Computed values

Formula, System, Functional, Remark, Initial-state chemical shift of the O 1s binding energy from its mean in the defect-free film [eV], "Initial-state contribution to the O 1s binding energy shift, referenced to the same atom with no defect present [eV]"
low-density non-crystalline InGaZnO4 (mass density 5.24 g/cm³), "O atom (bonded to 1 In and 2 Ga; 3.58 Å from the defect) at an O vacancy (charge 0; the missing O was bonded to 2 In and 1 Zn; nearest metals In at 1.6 Å, In at 1.7 Å, Zn at 2.2 Å, Ga at 3.2 Å and Zn at 3.3 Å)", r2SCAN, not checked against measurements; a learned potential made the glass; with the core hole its sign may differ, 0.07, 0.00